First-principles data

DFT (r2SCAN) predicts that BaAg6F12 [R-3m] has an electron mass (in the ab plane) of 1.2 m_e and an electron mass (along c) of 41 m_e.
r2SCAN+rVV10 predicts that C<sub>12</sub>H<sub>21</sub>BrO<sub>3</sub> [P-1, triclinic] has an electron mass (at 17° from [1−10]) of 1.5 m_e and an electron mass (at 8° from [110]) of 9.5 m_e.
r2SCAN+rVV10 predicts that Cs2Rb3KCl6 [C2/m] has an electron mass (at 2° from the normal to the ab plane) of 0.44 m_e and an electron mass (across that direction) of 0.43 m_e.
r2SCAN+rVV10 predicts that Rb3KAu2Bi2 [Pm, #6] has an electron mass (along b) of 0.25 m_e, an electron mass (at 4° from the normal to the bc plane) of 0.45 m_e and an electron mass (at 4° from c) of 0.51 m_e.
r2SCAN+U predicts that W<sub>2</sub>MnRbO<sub>8</sub> [C2/m, monoclinic] has an electron mass (along b) of 26 m_e and an electron mass (along a) of 48 m_e.
r2SCAN+U gives BaSr2CoO5 [I4/mcm] an electron mass (in the ab plane) of 8.7 m_e.
r2SCAN+rVV10 predicts that In<sub>2</sub>PbNaBr<sub>6</sub> [R3, rhombohedral] has an electron mass (in the ab plane) of 2.1 m_e and an electron mass (along c) of 28 m_e.
DFT (r2SCAN) predicts that K<sub>2</sub>Rb<sub>3</sub>CsF<sub>6</sub> [C2/m, monoclinic] has an electron mass (at 18° from the normal to the ab plane) of 0.49 m_e and an electron mass (across that direction) of 0.50 m_e.
DFT (r2SCAN) predicts that IrBaNaF<sub>6</sub> [P312, trigonal] has an electron mass (in the ab plane) of 7.3 m_e and an electron mass (along c) of 6.0 m_e.
r2SCAN+rVV10 predicts that InScCaCl<sub>6</sub> [P-31c, trigonal] has an electron mass (in the ab plane) of 3.7 m_e and an electron mass (along c) of 2.4 m_e.
r2SCAN+U gives Mn<sub>2</sub>CoSr<sub>4</sub>O<sub>9</sub> [P1, triclinic] an electron mass (at 24° from [10−1]) of 14 m_e, an electron mass (at 9° from [101]) of 29 m_e and an electron mass (at 17° from the normal to the ac plane) of 30 m_e.
r2SCAN+rVV10 gives C<sub>6</sub>H<sub>10</sub>N<sub>8</sub>O<sub>12</sub>Sr [C2/c, monoclinic] an electron mass (at 2° from a) of 6.4 m_e and an electron mass (along b) of 20 m_e.
r2SCAN+rVV10 gives LiK<sub>2</sub>AsS<sub>4</sub> [Fddd, orthorhombic] an electron mass (along c) of 1.4 m_e, an electron mass (along a) of 1.6 m_e and an electron mass (along b) of 2.5 m_e.
r2SCAN+rVV10 predicts that Cs2CdBr2Cl2 [I4/mmm] has an electron mass (in the ab plane) of 0.43 m_e and an electron mass (along c) of 0.64 m_e.
DFT (r2SCAN) gives HgAl2O4 [I-4] an electron mass (in the ab plane) of 0.38 m_e and an electron mass (along c) of 0.43 m_e.
r2SCAN+rVV10 predicts that (NH<sub>4</sub>)<sub>2</sub>SO<sub>3</sub>·H<sub>2</sub>O [P2<sub>1</sub>/c, monoclinic] has an electron mass (at 2° from the normal to the bc plane) of 0.82 m_e, an electron mass (at 2° from c) of 1.1 m_e and an electron mass (along b) of 2.5 m_e.
r2SCAN+rVV10 predicts that C<sub>26</sub>H<sub>12</sub>N<sub>4</sub>S<sub>2</sub> [P-1, triclinic] has an electron mass (at 5° from the normal to the bc plane) of 0.92 m_e and an electron mass (at 5° from [01−1]) of 3.5 m_e.
r2SCAN+rVV10 gives NbSrCsSe<sub>4</sub> [P2<sub>1</sub>/m, monoclinic] an electron mass (along b) of 0.69 m_e, an electron mass (at 19° from [10−1]) of 2.2 m_e and an electron mass (along [101]) of 4.1 m_e.
DFT (r2SCAN) gives K<sub>3</sub>RbAs<sub>2</sub>O<sub>5</sub> [Cm, monoclinic] an electron mass (at 9° from [101]) of 0.84 m_e, an electron mass (along b) of 2.1 m_e and an electron mass (at 23° from [10−1]) of 4.9 m_e.
r2SCAN+rVV10 predicts that La<sub>4</sub>Se<sub>7</sub>S [P1, triclinic] has an electron mass (along c) of 0.60 m_e and an electron mass (across that direction) of 0.36 m_e.
DFT (r2SCAN) gives InLaSrO<sub>4</sub> [Pca2<sub>1</sub>, orthorhombic] an electron mass (along b) of 0.40 m_e, an electron mass (along c) of 0.42 m_e and an electron mass (along a) of 0.57 m_e.
r2SCAN+rVV10 predicts that RhSeCl [P3m1] has an electron mass (in the ab plane) of 1.1 m_e and an electron mass (along c) of 1.1 m_e.
r2SCAN+U+rVV10 predicts that PdMnBr<sub>6</sub> [C2/m, monoclinic] has an electron mass (along [10−1]) of 0.38 m_e, an electron mass (along [101]) of 1.8 m_e and an electron mass (along b) of 2.0 m_e.
DFT (r2SCAN) predicts that CdRbPO<sub>4</sub> [P2<sub>1</sub>/m, monoclinic] has an electron mass (at 2° from a) of 0.42 m_e, an electron mass (along b) of 0.46 m_e and an electron mass (at 2° from the normal to the ab plane) of 0.75 m_e.
r2SCAN+rVV10 gives AgKTeCl<sub>6</sub> [P312, trigonal] an electron mass (in the ab plane) of 2.6 m_e and an electron mass (along c) of 1.3 m_e.
DFT (r2SCAN) gives WZnSr<sub>2</sub>O<sub>6</sub> [P2<sub>1</sub>/c, monoclinic] an electron mass (along b) of 2.0 m_e, an electron mass (at 2° from a) of 2.3 m_e and an electron mass (at 2° from the normal to the ab plane) of 2.8 m_e.
r2SCAN+rVV10 gives CaGe3Cl8 [Cm] an electron mass (along b) of 0.15 m_e, an electron mass (at 20° from [10−1]) of 18 m_e and an electron mass (at 14° from [101]) of 20 m_e.
DFT (r2SCAN) predicts that VNbO<sub>5</sub> [Pnma, orthorhombic] has an electron mass (along c) of 0.70 m_e, an electron mass (along a) of 0.81 m_e and an electron mass (along b) of 0.81 m_e.
DFT (r2SCAN) gives Li2CaNb2O7 [Imm2] an electron mass (along c) of 0.48 m_e and an electron mass (along a) of 0.77 m_e.
r2SCAN+rVV10 gives C7H8O3 [P-1] an electron mass (at 24° from [1−11]) of 7.5 m_e, an electron mass (at 17° from [1−1−1]) of 12 m_e and an electron mass (at 20° from [11−1]) of 36 m_e.
r2SCAN+rVV10 gives C<sub>4</sub>H<sub>6</sub>MnN<sub>6</sub>O<sub>3</sub> [P2<sub>1</sub>/c, monoclinic] an electron mass (along c) of 1.6 m_e.
r2SCAN+rVV10 predicts that Zn<sub>2</sub>AgCsCl<sub>6</sub> [C2/c, monoclinic] has an electron mass (at 7° from the normal to the bc plane) of 0.38 m_e, an electron mass (along b) of 0.41 m_e and an electron mass (at 7° from c) of 0.43 m_e.